First-principles data

| crystal | space group | method | remark | mixing enthalpy with respect to I4/mmm Mg3Al and I4/mmm Au3Al [meV per atom] |
|---|---|---|---|---|
| Mg2AuAl | Fmmm | DFT-LDA | doubtful: it includes the strain energy of another functional's geometry | -242.5 |